DFT results

Calculations on monoclinic Pb2ZnSe3 (Cc) with r2SCAN yield an electron band mass of 0.47 m0. Calculations on rhombohedral CaAl2P2 (R-3m) with vdW-DF3-opt2 (remark: doubtful: the gap is so narrow that the bands may be inverted) yield an electron band mass of 0.36 m0. With LDA, we obtain for cubic Ba2GaTaO6 (Fm-3m) (remark: doubtful) an electron band mass of 1.17 m0. Calculations on monoclinic CaGeBr4 (C2/m) with rVV10 yield an electron band mass of 0.47 m0. Calculations on tetragonal Sr2HfS4 (I4/mmm) with GLLB-SC yield an electron band mass of 0.29 m0. Calculations on monoclinic Al5P2AsBi2 (C2) with LDA (remark: doubtful) yield an electron band mass of 0.30 m0. Calculations on KSeBiS (Cm) with PBEsol yield an electron band mass of 0.23 m0. With LAK, we obtain for orthorhombic BaPb2O3 (Imma) an electron band mass of 0.63 m0.